Cs₂PtCl₂Br₂ (Pmm2) by TM → volume 38 Å³/atom
ordered Mg₀.₅Cd₀.₅Te (Pmc2₁) by DFT-LDA → computed band gap 1.4 eV
Ba2CuAuO4 (P4/mmm) by MACE-MPA-0 (machine-learned potential) → volume 18 Å³/atom
Ge₃P₄ (Fd3̄m) by optB86b-vdW (remark: doubtful: it includes the strain energy of another functional's geometry) → formation energy 0.2 eV/atom